DFT results

Crystal	Symmetry	Case	Method	Remark	Top optical phonon [cm-1]
ScAlN2	R-3m	-	DFT-PBEsol	without LO-TO splitting	681
C	-	sheet, +4.8% uniaxial strain in its plane, at right angles to a shortest lattice vector	DFT-PBEsol	without LO-TO splitting	1514
Al3As2Sb	Imm2, #44	+2.4% strain along the [100] axis, no transverse cell relaxation	DFT (LDA)	without LO-TO splitting	351
WMnCo2P2	Pmn21	-	MACE-MPA-0 (machine-learned potential)	without LO-TO splitting	412